Calculations on CaHg2Br6 in C2/c, monoclinic with r2SCAN+rVV10 yield an energy of formation of -1.08 eV/atom.
With r2SCAN+U+rVV10, we obtain for Rb3Cu2NiBr8 in P2_1/m, monoclinic a magnetisation of 0.027 T and a spin polarisation at Fermi level of 100 %.